First-principles data

SnSe2 in Fd-3m (temperature: 600) was studied in r2SCAN, where its κL along c at 600 K (r2SCAN-BTE) equals 1.87 W/m-K.